Calculated properties

Task: estimate the r²SCAN result for NaNb₉C₆Se₆ [P3̄1m].
Answer: magnetic moment 0.00 μB/atom